DFT results

AgMg4GaS6 (space group P3, #143); HSE06; calculated direct gap Eg^dir: 3.59 eV; calculated band gap in the presence of spin-orbit coupling: 3.30 eV